formula  case  method  remark  ΔE<sub>B</sub>(O 1s, initial state) with respect to the pristine-film O average [eV]  initial-state chemical shift of the O 1s XPS binding energy from the same atom's defect-free value [eV]
non-crystalline InGaZnO<sub>4</sub> formed by cooling at 270 kelvin per picosecond  O atom (bonded to 2 In and 1 Ga; 3.85 Å from the defect) at interstitial H (charge -1; as H on metal; nearest metals Zn at 1.7 Å, In at 1.8 Å, Ga at 3.0 Å, Zn at 3.0 Å and Ga at 3.5 Å)  DFT (r2SCAN)  not checked against measurements; a learned potential made the glass; usually not the lowest form at this charge; without the cell's charged background, about 0.2 eV higher per unit of positive charge; with the core hole its sign may differ  -0.73  -0.04